DFT results

Mn2ZnSn (221) (Cmcm, orthorhombic)
functional: r2SCAN+rVV10
work function: 4.3 eV

LaScHfO5 (P2_12_12_1, orthorhombic)
functional: r2SCAN
E_form: -3.7 eV atom⁻¹

LiMnC (P4/nmm, tetragonal)
functional: r2SCAN
mass density: 3.74 g/cm³
energy above the convex hull of competing phases: 90 meV atom⁻¹
E_coh: 4.14 eV atom⁻¹
DOS at the Fermi level: 0.11 per eV per atom

Ti4ON4 (Cm)
functional: r2SCAN
mass density: 4.74 g/cm³
energy above the convex hull of competing phases: 40 meV atom⁻¹
E_coh: 6.59 eV atom⁻¹
DOS at the Fermi level: 0.33 per eV per atom

Fe5GeSi4 (R-3m, rhombohedral)
functional: r2SCAN
net magnetic moment μ: 0.0 μB/atom

BaMn3Se4 (Cmc2_1, orthorhombic)
functional: r2SCAN
net magnetic moment μ: 0.0 μB/atom

Li6LaAs3 (P31m), (2-1-12) surface
functional: r2SCAN
E_surf: 0.6 J m⁻²

LuZrO3F (P2_1, monoclinic)
functional: r2SCAN
average volume per atom: 12 Å3/atom

MnFe4N5 (I-4m2, tetragonal)
functional: r2SCAN
calculated bandgap energy: 0.0 eV

Sn2Ge2Te3 (R-3m, rhombohedral)
functional: r2SCAN
net magnetic moment μ: 0.0 μB/atom

MnSeO4 (Cmcm, orthorhombic)
functional: r2SCAN+U+rVV10
maximum on-site magnetic moment: 4.20 μB
saturation magnetization: 0.00 T
magnetic energy difference ΔE = E_other − E_FM (lowest-energy other order): -12.3 meV per magnetic atom
lab value: ordered moment = 4.76 μB (α, NiSO4 type, for Mn, 5 K, neutron diffraction)

In2SnO2 (P3m1)
functional: r2SCAN+rVV10
net magnetic moment μ: 0.0 μB/atom

Sr2HfVC2N2 (P6_3/mmc, hexagonal)
functional: r2SCAN
net magnetic moment μ: 0.0 μB/atom

Rb3OI (Pm-3m, cubic)
functional: r2SCAN
E_form: -1.4 eV atom⁻¹

Lu8Cu4Mn3FeO20 (Pm, monoclinic)
functional: r2SCAN+U
average volume per atom: 13 Å3/atom

FeOCl-type ZrNI
functional: r2SCAN+rVV10
shear modulus G: 28 GPa
modulus of elasticity: 69 GPa

NbCrMnGaC2 (P-6m2, hexagonal)
functional: r2SCAN
maximum on-site magnetic moment: 2.43 μB
saturation magnetization: 0.00 T
absolute spin polarisation at the Fermi level: 0.00 %
magnetic energy difference ΔE = E_other − E_FM (lowest-energy other order): -14 meV per magnetic atom

CuCdO2 (I41/amd)
functional: r2SCAN+U
E_form: -1.0 eV atom⁻¹

ScTiPt2 (C2)
functional: r2SCAN
net magnetic moment μ: 0.0 μB/atom

Co2Be (I4/mcm, tetragonal)
functional: r2SCAN
mass density: 7.44 g/cm³
energy above the convex hull of competing phases: 49 meV atom⁻¹
E_coh: 4.49 eV atom⁻¹
DOS at the Fermi level: 0.72 per eV per atom

TaO (Pm-3m), plane: (1 1 1), along: 1 -1 0
functional: r2SCAN
ideal shear strength (ISS): 33.4 GPa
γ at τ_max: 25 %

Mn2HgGa (102) (P4/mmm, tetragonal)
functional: r2SCAN
work function: 4.4 eV

MnMoO4 (Pnma, orthorhombic)
functional: r2SCAN
maximum on-site magnetic moment: 4.05 μB
saturation magnetization: 0.00 T
magnetic energy difference ΔE = E_other − E_FM (lowest-energy other order): -21 meV per magnetic atom

AgHg6InSi4O4F24 (C2)
functional: HSE06
calculated E_g^SOC: 1.04 eV

AuGeNbO5 (P3, trigonal)
functional: r2SCAN
mass density: 7.65 g/cm³
energy above the convex hull of competing phases: 135 meV atom⁻¹
E_coh: 5.32 eV atom⁻¹

Ag2TaSbO6 (100) (Imm2, orthorhombic)
functional: r2SCAN
E_surf: 1.1 J m⁻²

AlSnN (P3m1, trigonal)
functional: r2SCAN+rVV10
average volume per atom: 16 Å3/atom

BiScIrO6 (P-6c2, hexagonal)
functional: r2SCAN+rVV10
E_form: -1.7 eV atom⁻¹

Cr7Ge (C2/m, monoclinic)
functional: r2SCAN
mass density: 6.75 g/cm³
energy above the convex hull of competing phases: 24 meV atom⁻¹
E_coh: 3.52 eV atom⁻¹
DOS at the Fermi level: 0.43 per eV per atom

V2SiO6 (P2_1/m, monoclinic)
functional: r2SCAN+U
net magnetic moment μ: 0.0 μB/atom

Mn7W2N9 (001) (C2, monoclinic)
functional: r2SCAN
E_surf: 1.7 J m⁻²

Nb2MoO6 (P42/n)
functional: r2SCAN
mass density: 5.96 g/cm³
energy above the convex hull of competing phases: 24 meV atom⁻¹
E_coh: 6.52 eV atom⁻¹